Relaxed structures from a DFT study of the aqueous equilibrium [Co(C3H4N2)2(H2O)4]²⁺ + C3H4N2 ⇌ [Co(C3H4N2)3(H2O)3]²⁺ + H2O; ligand, in any protonation state: imidazole

They can include metastable forms and fragments. Learned potentials proposed many of the starting structures.

A dissolved species (9 C, 1 Co, 18 H, 6 N and 3 O atoms, charge +2, quartet), relaxed in B3LYP-D4 in a continuum of water:
37
pbc="F F F"
Co 0.217 -0.834 0.258
C 1.07 2.305 3.051
C 1.451 1.261 2.247
N 0.334 0.739 1.623
C -0.704 1.454 2.041
N -0.296 2.407 2.904
H 1.634 2.97 3.7
H 2.445 0.856 2.075
H -1.741 1.312 1.745
C -3.34 0.453 -1.731
C -1.98 0.389 -1.558
N -1.7 -0.425 -0.476
C -2.866 -0.845 -0.004
N -3.877 -0.336 -0.738
H -3.959 0.976 -2.455
H -1.193 0.87 -2.131
H -3.012 -1.502 0.85
C 2.342 1.595 -2.553
C 1.799 1.336 -1.32
N 1.285 0.053 -1.311
C 1.511 -0.455 -2.516
N 2.148 0.448 -3.291
H 2.838 2.471 -2.963
H 1.744 1.982 -0.448
H 1.229 -1.449 -2.854
O -0.684 -2.033 1.901
O 2.136 -1.687 0.97
O 0.13 -2.729 -0.902
H 2.901 -1.313 0.505
H -0.802 -2.972 1.686
H -0.719 -3.193 -0.818
H 2.436 0.299 -4.256
H -0.145 -2.025 2.708
H -0.901 3.085 3.364
H -4.868 -0.51 -0.581
H 2.333 -1.572 1.913
H 0.801 -3.378 -0.637

A dissolved species (9 C, 1 Co, 16 H, 6 N and 2 O atoms, charge +2, quartet), relaxed in B3LYP-D4 in a continuum of water:
34
pbc="F F F"
Co 0.49 0.534 -0.41
C -1.908 -1.703 -3.077
C -0.718 -1.406 -2.461
N -0.905 -0.318 -1.627
C -2.182 0.034 -1.732
N -2.814 -0.782 -2.598
H -2.184 -2.469 -3.796
H 0.248 -1.894 -2.56
H -2.666 0.853 -1.206
C 2.703 -2.555 1.488
C 2.589 -1.303 0.941
N 1.324 -1.162 0.4
C 0.684 -2.306 0.619
N 1.488 -3.167 1.272
H 3.522 -3.056 1.997
H 3.322 -0.501 0.901
H -0.337 -2.537 0.325
C -0.748 1.666 3.455
C -0.003 0.938 2.563
N -0.299 1.362 1.278
C -1.209 2.326 1.393
N -1.5 2.532 2.691
H -0.809 1.646 4.539
H 0.718 0.149 2.754
H -1.664 2.878 0.575
O -0.194 2.476 -1.439
O 2.311 1.224 -1.16
H 0.307 3.268 -1.188
H 2.99 0.576 -1.407
H -2.168 3.216 3.043
H 1.235 -4.113 1.551
H -3.799 -0.724 -2.851
H -0.118 2.428 -2.405
H 2.295 1.888 -1.868

A dissolved species (9 C, 1 Co, 14 H, 6 N and 1 O atoms, charge +2, quartet), relaxed in B3LYP-D4 in a continuum of water:
31
pbc="F F F"
Co 0.111 0.708 0.152
C 2.002 -1.159 3.392
C 1.14 -0.237 2.857
N 1.182 -0.338 1.477
C 2.051 -1.303 1.183
N 2.561 -1.816 2.317
H 2.262 -1.402 4.418
H 0.501 0.484 3.36
H 2.321 -1.639 0.185
C 0.952 -0.718 -3.689
C 0.363 -0.81 -2.455
N 0.681 0.324 -1.726
C 1.446 1.086 -2.504
N 1.626 0.484 -3.693
H 0.95 -1.384 -4.547
H -0.262 -1.598 -2.043
H 1.87 2.052 -2.239
C -4.031 0.125 -0.075
C -2.839 0.582 -0.573
N -1.839 0.303 0.343
C -2.415 -0.311 1.374
N -3.736 -0.431 1.151
H -5.041 0.144 -0.474
H -2.629 1.081 -1.516
H -1.911 -0.669 2.269
O 0.418 2.676 0.619
H 3.25 -2.566 2.365
H 2.172 0.861 -4.467
H -4.402 -0.866 1.788
H 1.336 2.995 0.626
H -0.089 3.341 0.123

A dissolved species (9 C, 1 Co, 18 H, 6 N and 3 O atoms, charge +2, quartet), relaxed in B3LYP-D4 in a continuum of water:
37
pbc="F F F"
Co 0.709 -0.021 0.516
C -2.971 -1.099 2.44
C -1.648 -1.317 2.147
N -1.188 -0.289 1.345
C -2.212 0.534 1.156
N -3.304 0.075 1.803
H -3.688 -1.661 3.032
H -1.003 -2.135 2.454
H -2.199 1.448 0.569
C -0.24 -3.039 -2.354
C -0.452 -2.338 -1.193
N 0.571 -1.424 -1.024
C 1.386 -1.568 -2.062
N 0.927 -2.534 -2.884
H -0.802 -3.832 -2.84
H -1.264 -2.428 -0.477
H 2.295 -1.001 -2.245
C -0.503 2.944 -2.318
C -0.272 1.655 -1.907
N 0.245 1.673 -0.626
C 0.325 2.948 -0.267
N -0.115 3.742 -1.265
H -0.897 3.355 -3.243
H -0.445 0.725 -2.441
H 0.686 3.323 0.688
O 2.832 0.335 -0.022
O 1.485 -1.671 1.783
O 1.141 1.29 2.266
H -4.217 0.527 1.814
H 1.373 -2.836 -3.748
H -0.152 4.76 -1.238
H 3.472 -0.257 0.405
H 3.144 1.232 0.176
H 2.262 -2.109 1.4
H 1.757 -1.409 2.677
H 2.077 1.521 2.374
H 0.883 0.882 3.108

A dissolved species (9 C, 1 Co, 18 H, 6 N and 3 O atoms, charge +2, doublet), relaxed in B3LYP-D4 in a continuum of water:
37
pbc="F F F"
Co 0.293 0.154 -0.501
C -3.485 -0.292 -2.141
C -2.413 -0.731 -1.407
N -1.437 0.248 -1.41
C -1.91 1.262 -2.128
N -3.144 0.967 -2.583
H -4.439 -0.753 -2.382
H -2.279 -1.672 -0.882
H -1.397 2.199 -2.33
C -1.978 -0.513 2.885
C -1.618 0.222 1.784
N -0.603 -0.438 1.12
C -0.353 -1.55 1.798
N -1.167 -1.625 2.871
H -2.723 -0.347 3.658
H -2.018 1.167 1.428
H 0.394 -2.3 1.55
C 3.628 0.276 1.967
C 2.294 0.466 1.71
N 2.028 0.078 0.409
C 3.177 -0.34 -0.11
N 4.162 -0.235 0.805
H 4.231 0.455 2.853
H 1.518 0.851 2.365
H 3.327 -0.715 -1.119
O 0.181 2.43 0.005
O 0.548 -2.026 -1.3
O 1.253 0.769 -2.184
H 0.108 -2.149 -2.156
H 0.673 2.651 0.81
H 0.751 0.623 -3.002
H -1.175 -2.383 3.551
H 5.135 -0.494 0.654
H -3.721 1.579 -3.157
H -0.724 2.728 0.185
H 1.414 1.726 -2.153
H 1.468 -2.286 -1.461

A dissolved species (9 C, 1 Co, 16 H, 6 N and 2 O atoms, charge +2, doublet), relaxed in B3LYP-D4 in a continuum of water:
34
pbc="F F F"
Co -0.374 -0.246 -0.465
C 1.571 1.436 -3.695
C 1.038 0.375 -3.008
N 0.45 0.847 -1.848
C 0.623 2.164 -1.831
N 1.295 2.549 -2.933
H 2.108 1.496 -4.637
H 1.039 -0.682 -3.262
H 0.286 2.844 -1.053
C -2.486 -2.719 2.101
C -2.414 -1.695 1.191
N -1.092 -1.521 0.822
C -0.38 -2.419 1.493
N -1.193 -3.158 2.273
H -3.325 -3.161 2.631
H -3.21 -1.077 0.784
H 0.698 -2.552 1.442
C 1.885 1.037 2.725
C 0.697 0.692 2.134
N 0.941 0.337 0.821
C 2.249 0.461 0.619
N 2.847 0.88 1.752
H 2.126 1.374 3.729
H -0.303 0.675 2.557
H 2.778 0.264 -0.311
O -1.814 1.377 0.067
O -1.555 -1.036 -1.873
H 1.549 3.509 -3.161
H -0.893 -3.914 2.886
H 3.845 1.052 1.86
H -2.257 1.236 0.918
H -2.536 1.458 -0.576
H -2.375 -1.459 -1.569
H -1.819 -0.426 -2.582

A dissolved species (9 C, 1 Co, 18 H, 6 N and 3 O atoms, charge +2, doublet), relaxed in B3LYP-D4 in a continuum of water:
37
pbc="F F F"
Co -0.11 -0.246 -0.491
C -4.242 -0.224 -0.107
C -3.086 -0.03 -0.82
N -2.006 -0.34 -0.014
C -2.498 -0.715 1.162
N -3.844 -0.657 1.137
H -5.288 -0.095 -0.37
H -2.959 0.31 -1.844
H -1.92 -1.022 2.03
C 3.825 -0.732 -1.733
C 2.559 -1.206 -1.499
N 1.778 -0.176 -1.005
C 2.557 0.899 -0.94
N 3.797 0.596 -1.374
H 4.722 -1.213 -2.114
H 2.163 -2.207 -1.651
H 2.261 1.885 -0.593
C 0.23 2.108 2.886
C -0.34 1.78 1.682
N 0.285 0.652 1.187
C 1.213 0.302 2.069
N 1.204 1.161 3.109
H 0.032 2.914 3.588
H -1.148 2.271 1.148
H 1.891 -0.543 1.986
O -0.57 -1.128 -2.261
O 0.143 -2.359 0.495
O -0.411 1.812 -1.569
H -1.315 2.152 -1.494
H 0.943 -2.855 0.264
H -1.125 -1.921 -2.178
H 4.578 1.248 -1.423
H 1.818 1.111 3.919
H -4.457 -0.896 1.915
H -0.587 -2.943 0.239
H -0.273 1.701 -2.522
H 0.182 -1.396 -2.813

A dissolved species (9 C, 1 Co, 18 H, 6 N and 3 O atoms, charge +2, doublet), relaxed in B3LYP-D4 in a continuum of water:
37
pbc="F F F"
Co 0.262 0.173 -0.464
C -3.604 0.337 -1.946
C -2.642 0.606 -1.006
N -1.438 0.076 -1.433
C -1.667 -0.503 -2.607
N -2.965 -0.364 -2.944
H -4.663 0.576 -1.992
H -2.733 1.136 -0.063
H -0.935 -1.019 -3.224
C -1.398 -0.362 3.281
C -0.644 0.335 2.371
N -0.638 -0.357 1.176
C -1.369 -1.45 1.354
N -1.842 -1.483 2.617
H -1.65 -0.165 4.319
H -0.113 1.274 2.493
H -1.571 -2.215 0.609
C 3.671 -0.249 1.86
C 2.43 -0.647 1.432
N 1.968 0.26 0.495
C 2.908 1.188 0.36
N 3.949 0.91 1.172
H 4.364 -0.679 2.578
H 1.845 -1.512 1.73
H 2.869 2.051 -0.3
O -0.172 2.438 -0.083
O 0.798 -2.043 -1.021
O 1.234 0.767 -2.146
H 0.52 -2.349 -1.898
H 0.619 2.976 0.07
H 1.816 0.078 -2.507
H -2.43 -2.218 3.005
H 4.796 1.47 1.254
H -3.393 -0.722 -3.797
H -0.596 2.843 -0.855
H 0.656 1.026 -2.882
H 1.758 -2.181 -1.009

A dissolved species with 12 outer waters (9 C, 1 Co, 42 H, 6 N and 15 O atoms, charge +2, quartet), relaxed in B3LYP-D4 in a continuum of water:
73
pbc="F F F"
Co -1.291 0.075 -0.008
C -5.155 -1.133 1.492
C -3.814 -1.344 1.287
N -3.284 -0.268 0.602
C -4.284 0.579 0.396
N -5.429 0.09 0.92
H -5.921 -1.728 1.982
H -3.2 -2.187 1.589
H -4.218 1.534 -0.119
C -1.546 -3.246 -2.725
C -1.897 -2.571 -1.582
N -1.203 -1.379 -1.527
C -0.448 -1.329 -2.616
N -0.629 -2.439 -3.363
H -1.861 -4.202 -3.135
H -2.595 -2.864 -0.803
H 0.223 -0.521 -2.894
C -2.383 2.813 -3.132
C -2.454 1.599 -2.491
N -1.753 1.675 -1.304
C -1.272 2.908 -1.231
N -1.632 3.626 -2.314
H -2.791 3.16 -4.078
H -2.956 0.687 -2.802
H -0.656 3.305 -0.428
O 0.835 0.583 -0.461
O -0.627 -1.511 1.339
O -1.13 1.508 1.646
H -6.336 0.55 0.892
H -0.165 -2.639 -4.247
H -1.306 4.587 -2.511
H 1.47 -0.17 -0.337
H 1.134 1.261 0.187
H -0.103 -2.225 0.911
H -0.172 -1.318 2.189
H -0.223 1.863 1.757
H -1.371 1.121 2.523
O 1.403 1.908 -2.8
H 1.188 1.39 -1.985
H 2.194 1.485 -3.164
O 0.868 -3.506 0.138
H 0.419 -3.828 -0.659
H 1.048 -4.303 0.696
O 2.593 -1.396 0.022
H 3.305 -1.5 -0.65
H 2.067 -2.231 0.018
O -0.201 6.043 -2.745
H -0.319 6.755 -2.098
H 0.607 5.553 -2.448
O 1.948 4.485 -2.012
H 1.756 3.551 -2.282
H 2.054 4.448 -1.049
O 5.353 -0.141 3.567
H 6.024 0.361 3.078
H 5.718 -1.038 3.628
O 1.406 -5.595 1.809
H 1.969 -6.288 1.428
H 0.608 -6.064 2.1
O 2.856 -0.051 2.407
H 2.868 -0.577 1.57
H 3.763 -0.102 2.791
O 0.707 -1.009 3.718
H 0.942 -1.814 4.205
H 1.554 -0.663 3.329
O 1.56 2.192 1.649
H 2.145 1.477 2.011
H 2.09 3.001 1.615
O -1.662 0.335 4.058
H -0.795 -0.131 4.093
H -1.656 0.943 4.813
O 4.6 -1.635 -1.862
H 4.25 -1.62 -2.767
H 5.211 -0.882 -1.826

A dissolved species with 12 outer waters (9 C, 1 Co, 42 H, 6 N and 15 O atoms, charge +2, doublet), relaxed in B3LYP-D4 in a continuum of water:
73
pbc="F F F"
Co -0.663 -0.534 0.735
C -4.148 -0.984 -1.468
C -3.21 -1.415 -0.562
N -2.261 -0.425 -0.397
C -2.624 0.584 -1.185
N -3.759 0.28 -1.845
H -5.042 -1.459 -1.864
H -3.153 -2.359 -0.029
H -2.098 1.527 -1.297
C -3.268 -1.958 3.625
C -2.857 -1.018 2.713
N -1.701 -1.464 2.102
C -1.417 -2.648 2.628
N -2.344 -2.977 3.551
H -4.117 -1.993 4.301
H -3.312 -0.068 2.456
H -0.568 -3.276 2.372
C 2.289 -0.672 3.655
C 0.993 -0.488 3.241
N 0.928 -0.675 1.874
C 2.156 -0.975 1.469
N 3.002 -0.98 2.519
H 2.754 -0.614 4.635
H 0.116 -0.233 3.829
H 2.46 -1.192 0.451
O -1.097 1.613 1.615
O -0.104 -2.566 -0.305
O 0.447 0.422 -0.67
H -0.517 -2.659 -1.197
H -0.378 1.96 2.194
H 0.316 0.085 -1.594
H -2.351 -3.835 4.099
H 4.001 -1.172 2.464
H -4.249 0.899 -2.514
H -1.947 1.847 2.052
H 0.206 1.384 -0.717
H 0.845 -2.674 -0.463
O 5.01 -0.555 -0.119
H 5.845 -0.263 -0.514
H 4.37 0.183 -0.288
O 0.214 -0.424 -3.228
H -0.07 0.273 -3.839
H 1.138 -0.666 -3.499
O 3.593 1.545 -3.371
H 3.321 0.626 -3.61
H 2.973 2.123 -3.84
O -1.245 -2.698 -2.833
H -0.799 -1.855 -3.088
H -2.163 -2.446 -2.646
O 3.803 -2.45 -1.683
H 4.257 -1.8 -1.087
H 3.121 -2.864 -1.133
O 2.263 3.577 0.604
H 2.704 2.826 0.126
H 2.872 4.329 0.556
O -3.529 2.378 2.703
H -3.634 2.181 3.647
H -3.633 3.341 2.644
O 1.059 2.727 2.936
H 1.581 1.991 3.292
H 1.565 3.041 2.148
O -0.242 3.054 -0.539
H -0.702 2.71 0.263
H 0.603 3.414 -0.191
O 2.788 -1.06 -3.759
H 3.156 -1.606 -3.011
H 2.998 -1.541 -4.574
O -5.164 1.936 -3.683
H -5.353 2.827 -3.346
H -4.699 2.089 -4.521
O 3.13 1.356 -0.688
H 3.285 1.506 -1.655
H 2.255 0.91 -0.647
